HfO2(001) (monoclinic, hydroxylated, bridging OH at 7.6 nm⁻²), N atom (in C6H17HfN2O; bonded to 2 C and Hf; one of 2 alike) of the adsorbed product of the step O-Hf(NEtMe)3* + H2O → O-Hf(NEtMe)2(OH)* + HNEtMe (earlier: Hf(NEtMe)4 binds at O-H and loses NEtMe as HNEtMe), adsorbate coverage of 0.95 per nm² | HSE06 ΔSCF on r2SCAN+rVV10 geometries (remark: its lab check passed, but had no case like this; the product may have lower forms) | core-level N 1s binding energy (from the vacuum level of the adsorbate-free surface, calibrated to one measured line): 402.32 eV
amorphous Al2O3 with 7.2 OH groups/nm², N atom (bonded to 3 H, and to Al of the surface) of intact adsorbed NH3, adsorbate coverage of 0.90 per nm² | HSE06 ΔSCF on r2SCAN+rVV10 geometries (remark: one small patch, and a learned potential made the glass; the surface is metastable, as it has a lower form) | core-level N 1s binding energy (from the vacuum level of the adsorbate-free surface, calibrated to one measured line): 406.78 eV
amorphous SiO2 with 4.1 Si-CH3 per nm², N atom (in a molecule with no bond to the surface; bonded to 2 C) of intact adsorbed imidazole, coverage 0.69 per nm² | HSE06 ΔSCF on r2SCAN+rVV10 geometries (remark: its lab check passed, but had no case like this; one small patch, and a learned potential made the glass) | core-level N 1s binding energy (from the vacuum level of the adsorbate-free surface, calibrated to one measured line): 403.08 eV
β-Si3N4(0001) with 6.0 NH2 and 6.0 NH per nm², surface N atom (bonded to 2 H and Si, and to Br of the adsorbate; donating an H bond to N; level with the adsorbate-free surface's top heavy atom) beside intact adsorbed Br2, coverage 0.67 per nm² | HSE06 ΔSCF on r2SCAN+rVV10 geometries (remark: its lab check passed, but had no case like this) | core-level N 1s binding energy (from the vacuum level of the adsorbate-free surface, calibrated to one measured line): 402.71 eV | core-level N 1s binding-energy shift (relative to the substrate's own line): 2.27 eV